Calculated properties

We ran HSE06 on r2SCAN geometries on an In atom (bonded to 4 O and 1 H; to 5 O without the defect; 1.80 Å from the defect) at interstitial H (charge -1; as H on metal; nearest metals Ga at 1.7 Å, In at 1.8 Å, Ga at 2.3 Å, In at 2.8 Å and Ga at 3.6 Å) in amorphous indium gallium oxide with an atomic In:Ga ratio of 1:5 (remark: such values missed their lab check, which had only other elements; a learned potential made the glass; usually not the lowest form at this charge) and found that its ¹¹⁵In NMR quadrupolar coupling parameter C_Q is -253 MHz.

We ran LAK on r2SCAN geometries on an In atom (bonded to 6 O; 3.94 Å from the defect) at an O vacancy holding one H (charge -1; as H on metal; the missing O was bonded to 4 In; nearest metals In at 2.0 Å, In at 2.2 Å, In at 2.3 Å, In at 2.4 Å and Zn at 3.3 Å) in amorphous indium zinc oxide with an atomic In:Zn ratio of 5:1 (remark: such values missed their lab check, which had only other elements; a learned potential made the glass; it may ionize in a larger cell; metals trap two of the electrons, and in HSE06 such forms are almost never as stable as charge +1) and found that its ¹¹⁵In NMR quadrupolar coupling parameter C_Q is 193 MHz.